Calculated properties

Si substituting for Ge in Ba4GeP (Fddd) (1 in 4) was studied in DFT (r2SCAN), where its density of electronic states g(E) within roughly 0.4 eV on either side of the Fermi level equals 0.522 states/eV per atom.